compound & symmetry & case & functional & remark & energy of substitution [eV] \\
\hline
Be$_2$Sn$_2$P$_3$As & C2, no. 5 & Si$_{\mathrm{Sn}}$ center, sublattice concentration 1/12 & r²SCAN & - & -0.3 \\
TlCuS & P4/nmm, no. 129 & Zn$_{\mathrm{Cu}}$ center, sublattice concentration 1/8 & optB88-vdW & doubtful: it includes the strain energy of another functional's geometry & -0.1 \\
CuAu-type NbIr & - & Ti$_{\mathrm{Nb}}$ center, sublattice concentration 1/16 & GGA-PBEsol & - & -0.4 \\
Pb$_2$SnSTe$_2$ & P$\bar{3}$m1, no. 164 & P$_{\mathrm{S}}$ center, sublattice concentration 1/4 & PET-MAD-S 1.6 (machine-learned potential) & - & 1.4 \\